DFT results

1. OsCrSr2O6 (P4/mbm, #127): r2SCAN+U volume 11.9 Å³/atom
2. ilmenite-type zinc metagermanate: DD-r2SCANH with spin-orbit coupling computed band gap 5.61 eV